Computed values

hybrid DFT (HSE06) predicts that the F-terminated Ge dangling bond (Ge2O≡Ge-F) near the HfO2/Ge(001) interface (0.3 Å into the Ge from interface 2, the lower (001) face of Ge against HfO2) (remark: one site in one model; the site was built around H, so may be tight; a lower structure may be missing; not checked against measurements) has an Eb (positive if bound) vs. F_i at a depth of 7.1 Å in Ge, at EF = Ev(Ge) of 1.97 eV, a fluorine binding energy relative to its interstitial position 7.1 Å into the germanium (Fermi energy at the centre of the Ge band gap, positive if favourable) of 1.46 eV and a binding energy EB in the n-type limit (EF at the Ge CBM, reference: F interstitial 7.1 Å into the Ge, positive means bound) of 0.79 eV. DFT (r2SCAN) predicts that a near-interface Ge DB (three Ge back bonds) with extra F in SiO2/Ge(001) (0.7 Å into the Ge from interface 1) (remark: one site in one model; the site was built around H, so may be tight; a lower structure may be missing; not checked against measurements) has an Eb (positive if bound) vs. F_i at a depth of 7.1 Å in Ge, at EF = Ev(Ge) of 1.73 eV, a fluorine binding energy relative to its interstitial position 7.1 Å into the germanium (Fermi energy at the centre of the Ge band gap, positive if favourable) of 1.47 eV and a binding energy EB in the n-type limit (EF at the Ge CBM, reference: F interstitial 7.1 Å into the Ge, positive means bound) of 1.20 eV. hybrid DFT (HSE06) gives the F-terminated Ge dangling bond (Ge2O≡Ge-F) near the Al2O3/Ge(001) interface (0.8 Å into the Ge from interface 1, the upper (001) face of Ge against Al2O3) (remark: one site in one model; the site was built around H, so may be tight; a lower structure may be missing; the passivant also bonds to other atoms; not checked against measurements) an Eb (positive if bound) vs. F_i at a depth of 7.1 Å in Ge, at EF = Ev(Ge) of 2.59 eV, a fluorine binding energy relative to its interstitial position 7.1 Å into the germanium (Fermi energy at the centre of the Ge band gap, positive if favourable) of 2.13 eV and a binding energy EB in the n-type limit (EF at the Ge CBM, reference: F interstitial 7.1 Å into the Ge, positive means bound) of 1.46 eV.